| formula | symmetry | functional | result |
|---|---|---|---|
| trigonal Ta2MnSr3O9 | P-3m1 | r²SCAN+U shifted to the HSE06 gap | photon energy hν at the 1 per micron onset of direct absorption 4.09 eV; calculated excess of the optical onset over the energy gap 1.16 eV; photon energy hν at the 10 per micron onset of direct absorption 5.03 eV; direct-transition absorption coefficient α(589 nm) 0.00 per μm; ideal PCE at 0.5 μm absorber thickness (direct transitions only) 1.1 % |
| tetragonal Cu3SbTe4 | I-42m | hybrid DFT (HSE06) | calculated fundamental gap including spin–orbit effects 0.00 eV |
| monoclinic Se2Cl2 | P2_1/c | r²SCAN+rVV10 shifted to the HSE06 gap | photon energy hν at the 1 per micron onset of direct absorption 3.12 eV; calculated excess of the optical onset over the energy gap 0.07 eV; photon energy hν at the 10 per micron onset of direct absorption 3.36 eV; direct-transition absorption coefficient α(589 nm) 0.00 per μm; ideal PCE at 0.5 μm absorber thickness (direct transitions only) 3.2 % |
| hexagonal AlPtPdY | P6_3mc | DFT (r2SCAN) | closest Pt–Al contact distance 2.58 Å; closest Pd–Al contact distance 2.63 Å; closest Y–Pd contact distance 2.95 Å |
| rhombohedral Zn3Au4Zr | R-3m | DFT (r2SCAN) | spectral width of the hyperbolic regime 0.00 eV; average interband ε₂ between 800 and 2500 nm 46 |
| trigonal Ra3P6O6N8 | P-3 | DFT (r2SCAN) | mh* (ab plane) 0.91 m₀ |
| C5H9LiO2 | P21/c | r²SCAN+rVV10 | 1s orbital population per H atom (occupied states) 0.7; hydrogen 1s band centre (filled states only, valence band top at zero) -3.90 eV; 2p orbital population per C atom (occupied states) 2.9; carbon 2p band centre (filled states only, valence band top at zero) -3.73 eV; 2p orbital population per O atom (occupied states) 4.8; oxygen 2p band centre (filled states only, valence band top at zero) -2.45 eV |
| C12H14N2OS | P-1 | r²SCAN+rVV10 shifted to the HSE06 gap | photon energy hν at the 1 per micron onset of direct absorption 4.20 eV; calculated excess of the optical onset over the energy gap 0.05 eV; photon energy hν at the 10 per micron onset of direct absorption 4.23 eV; direct-transition absorption coefficient α(589 nm) 0.00 per μm; ideal PCE at 0.5 μm absorber thickness (direct transitions only) 0.0 % |
| monoclinic Ni7Mg3As4 | C2/m | DFT (r2SCAN) | B0 131 GPa |
| orthorhombic CuYPbS3 | Pnma | DFT (r2SCAN) | stiffness coefficient c11 112 GPa; stiffness coefficient c12 26.9 GPa; stiffness coefficient c13 38.1 GPa; stiffness coefficient c22 129 GPa; stiffness coefficient c23 42.7 GPa; stiffness coefficient c33 82.8 GPa |
| monoclinic Pt2PdSr2 | C2/c | DFT (r2SCAN) | real part of the dielectric function at 633 nm 1.4; imaginary relative permittivity (2nk) at 633 nm 16 |
| orthorhombic CaMn2O10P2 | Fddd | r²SCAN+U | modulus of rigidity 88.5 GPa; modulus of elasticity 220 GPa; Poisson's coefficient ν 0.24; D_calc 3.91 g/cm³; modulus of hydrostatic compression 140 GPa; universal anisotropy 0.26 |
| hexagonal SnSc4C2Te | P-6m2 | DFT (r2SCAN) | absorption cross section per unit volume of a small sphere in water from 400 to 700 nm 19 μm²/μm³; absorption cross section per unit volume of a small sphere in water from 700 to 1350 nm 5.4 μm²/μm³ |
| orthorhombic AlBiGeO5 | Pbam | DFT (r2SCAN) | energy above the hull (EAH) 13 meV/atom; cohesive energy (E_coh) 5.14 eV per atom; D_calc 7.19 g/cm³; formation energy per atom including spin-orbit coupling -2.080 eV per atom |
| orthorhombic Pt2Co2Zr7 | Imm2 | DFT (r2SCAN) | optical reflectivity R at 450 nm 53 %; optical reflectivity R at 550 nm 55 %; optical reflectivity R at 633 nm 58 %; optical reflectivity R at 650 nm 59 % |
| rhombohedral Al2BaSb2 | R-3m | r²SCAN+rVV10 | avg. Bader vol. (Ba) 29.1 Å^3; avg. Bader vol. (Al) 13.4 Å^3; avg. Bader vol. (Sb) 48.0 Å^3 |